DFT results

gaseous Pt(dmp)2, dmp: 3-dimethylaminopropyl / PBE0-D3(BJ) / dipole moment μ: 4.74 D / HOMO level: -5.20 eV / calculated H-L gap: 4.86 eV / zero-point energy (ZPE): 888.7 kJ mol⁻¹ / standard-state entropy at 298 K: 510 J/(mol K) / wavenumber of the strongest IR-active mode in the harmonic approximation: 2999 1/cm
isolated neutral F–Pt atom pair, lowest state found, a positive value means Pt is the positive end of the dipole / scalar-relativistic r2SCAN / dipole moment with the atoms 0.6 Å apart: -1.50 D / dipole moment with the atoms 0.7 Å apart: -1.83 D / dipole moment with the atoms 0.8 Å apart: -2.70 D / dipole moment with the atoms 0.9 Å apart: -3.30 D / dipole moment with the atoms 1 Å apart: -3.26 D / dipole moment with the atoms 1.1 Å apart: -2.64 D
an isolated pair of neutral Ar and Lu atoms, lowest electronic state found, positive if the Lu end is positive / scalar-relativistic r2SCAN / dipole moment with the atoms 3.5 Å apart: -0.69 D
gaseous WFCl5 / PBE0-D3(BJ) / dipole moment μ: 0.74 D / HOMO level: -9.17 eV / calculated H-L gap: 3.93 eV / zero-point energy (ZPE): 24.1 kJ mol⁻¹ / standard-state entropy at 298 K: 419 J/(mol K) / wavenumber of the strongest IR-active mode in the harmonic approximation: 381 1/cm
gaseous SiH3Br / PBE0-D3(BJ) / dipole moment μ: 1.25 D / HOMO level: -8.46 eV / calculated H-L gap: 7.80 eV / zero-point energy (ZPE): 67.2 kJ mol⁻¹ / standard-state entropy at 298 K: 263 J/(mol K) / wavenumber of the strongest IR-active mode in the harmonic approximation: 921 1/cm
gaseous Si(nBu)(OMe)3 / PBE0-D3(BJ) / dipole moment μ: 1.15 D / HOMO level: -7.78 eV / calculated H-L gap: 7.58 eV / zero-point energy (ZPE): 660.0 kJ mol⁻¹ / standard-state entropy at 298 K: 543 J/(mol K) / wavenumber of the strongest IR-active mode in the harmonic approximation: 1147 1/cm
gaseous AsH2(SiH3) / PBE0-D3(BJ) / dipole moment μ: 0.30 D / HOMO level: -7.60 eV / calculated H-L gap: 7.17 eV / zero-point energy (ZPE): 105.2 kJ mol⁻¹ / standard-state entropy at 298 K: 294 J/(mol K) / wavenumber of the strongest IR-active mode in the harmonic approximation: 884 1/cm
gaseous [Zr(OEt)4]2 / PBE0-D3(BJ) / dipole moment μ: 0.09 D / HOMO level: -7.24 eV / calculated H-L gap: 7.00 eV / zero-point energy (ZPE): 1476.6 kJ mol⁻¹ / standard-state entropy at 298 K: 999 J/(mol K) / wavenumber of the strongest IR-active mode in the harmonic approximation: 1205 1/cm
isolated neutral Ga–I atom pair, lowest state found, a positive value means I is the positive end of the dipole / scalar-relativistic r2SCAN / dipole moment with the atoms 0.3 Å apart: -1.77 D / dipole moment with the atoms 0.35 Å apart: -1.57 D / dipole moment with the atoms 0.4 Å apart: -0.67 D / dipole moment with the atoms 0.45 Å apart: -0.96 D / dipole moment with the atoms 0.5 Å apart: -0.91 D / dipole moment with the atoms 0.6 Å apart: -4.25 D
isolated neutral He–Tc atom pair, lowest state found, a positive value means Tc is the positive end of the dipole / scalar-relativistic r2SCAN / dipole moment with the atoms 0.07 Å apart: -0.84 D / dipole moment with the atoms 0.1 Å apart: 0.30 D / dipole moment with the atoms 0.125 Å apart: 0.32 D / dipole moment with the atoms 0.15 Å apart: 0.34 D / dipole moment with the atoms 0.2 Å apart: 0.37 D / dipole moment with the atoms 0.25 Å apart: 0.42 D
isolated neutral Y–Re atom pair, lowest state found, a positive value means Re is the positive end of the dipole / scalar-relativistic r2SCAN / dipole moment with the atoms 0.8 Å apart: 0.30 D / dipole moment with the atoms 0.9 Å apart: -0.23 D / dipole moment with the atoms 1 Å apart: -0.12 D / dipole moment with the atoms 1.1 Å apart: 0.01 D / dipole moment with the atoms 1.2 Å apart: -0.06 D / dipole moment with the atoms 1.3 Å apart: -0.34 D
gaseous AlEtCl2, name: dichloro(ethyl)aluminium / ωB97M-V without VV10//ωB97X-D3(BJ) / permanent dipole moment: 2.12 D